Computed values

At the rev-vdW-DF2 level, a 2D sheet of SnGeSeTe (uniaxially strained by -1.6% along a shortest lattice vector) shows a transverse in-plane strain ε<sub>trans</sub> of 1.638 %.
According to PBEsol, a 2D sheet of zirconium molybdenum selenide ZrMoSe<sub>4</sub> (uniaxial strain of +2% in the sheet plane, transverse to the shortest primitive vector) has a transverse in-plane strain ε<sub>trans</sub> of -0.437 %.
At the PBE level, a 2D sheet of titanium tin sulfide TiSnS<sub>4</sub> (uniaxially strained by +1.5% along a shortest lattice vector) shows a transverse in-plane strain ε<sub>trans</sub> of -0.408 %.
At the PBEsol level, a sheet of In2GaSe3 (+1% uniaxial strain along a shortest lattice vector) shows a transverse in-plane strain ε<sub>trans</sub> of -0.286 %.
At the PBE level, a 2D sheet of SnGeBi<sub>4</sub>Te<sub>8</sub> (uniaxial strain of +0.75% in the sheet plane, transverse to the shortest primitive vector) shows a transverse in-plane strain ε<sub>trans</sub> of -0.174 %.
According to r2SCAN, a 2D sheet of Pt<sub>2</sub>SnS<sub>2</sub>Te<sub>3</sub>Se (uniaxially strained by +1.2% along a shortest lattice vector) has a transverse in-plane strain ε<sub>trans</sub> of -0.277 %.
At the PBE level, a 2D sheet of zirconium tin sulfide ZrSnS<sub>4</sub> (uniaxial strain of +1% in the sheet plane, transverse to the shortest primitive vector) shows a transverse in-plane strain ε<sub>trans</sub> of -0.185 %.
At the PBEsol level, a 2D sheet of SnHfS<sub>2</sub>Te<sub>2</sub> (uniaxial strain of -3% in the sheet plane, transverse to the shortest primitive vector) shows a transverse in-plane strain ε<sub>trans</sub> of 0.913 %.